According to AM05, a neutral Ni-on-Cu antisite defect (Ni(Cu)) (site 1 of 2) in Zr2RhNiCu2In2 in P-4m2 (32-atom simulation cell) has a density of states within about 0.4 eV of the Fermi level of 0.599 states/eV per atom. According to PBEsol+D3, a sheet of GaAlSeS in P3m1 (4 layers) (remark: doubtful) has an electron affinity of 3.60 eV. According to r2SCAN, the (11-20) surface of MgCdZn3Te5 in R3m (8.8 Å film) has a mean distance to the nearest neighbour of 2.641 Å, a distance between the film's outermost nuclei of 7.528 Å and a shortest distance between two atoms of 2.585 Å. According to PBEsol, a neutral Si-on-Ti antisite defect (Si(Ti)) (site 2 of 4) in Ti4RuNi3Si4 in Pm (24-atom supercell, referenced to the pure elements) has a defect formation energy of 2.30 eV. According to PET-OMAD-S (machine-learned potential), the (001) surface of BaRh4Sn6 in I-42m (14.4 Å film) has a surface energy of 0.92 J/m². According to PBEsol, ZrFe4Si2 in P42/mnm has an elastic constant C13 of 163.4 GPa, an elastic constant C33 of 330.0 GPa, an elastic constant C44 of 139.1 GPa, a largest spin moment on one atom of 0.828 μB, a Poisson's ratio (Hill average) of 0.295 and a longitudinal speed of sound in a polycrystal of 7.062 km/s. According to HISS, Rb2MnI6 in Fm-3m has a largest spin moment on one atom of 4.282 μB. At the HSE06 level, a neutral Ni-on-Sn antisite defect (Ni(Sn)) (site 2 of 2) in Ni3Ag3Sn2 in Pmm2 (32-atom supercell, referenced to the pure elements) (remark: doubtful: it includes the strain energy of another functional's geometry) shows a defect formation energy of 1.54 eV. According to PBEsol, the (010) surface of Ca2CrSbO6 in P21/c (8.3 Å film) has a largest spin moment on one atom of 1.742 μB. According to HSE06, Ag2Au6InSb in C2 has a calculated band gap of 0.00 eV. According to SCAN, a neutral Pb vacancy in Pb2CdS3 in P-3m1 (24-atom cell, from the pure elements) (remark: doubtful: it includes the strain energy of another functional's geometry) has a defect formation energy of 2.57 eV. According to optB88-vdW, a freestanding sheet of InBiS in C2/m (2L) has an electron affinity of 4.01 eV. At the PET-OMAD-S (machine-learned potential) level, a Ge substitutional on C (Ge(C)) (site 2 of 6) in Ta3TiV2C6 in P3m1 (site fraction 1/24) shows a substitution energy of 3.82 eV. According to optB86b-vdW, S substituting for I in SrCaNI in P63mc (1 in 8) has a calculated widest gap near the Fermi level of 2.077 eV and a calculated gap between filled and empty levels of 0.000 eV. According to MACE-MPA-0 (machine-learned potential), Rh2AgSn2 in P4/mbm has a bulk modulus of 124 GPa. At the PBEsol+DMFT level, NiCo3B2 in Fmm2 shows a calculated band gap of 0.00 eV.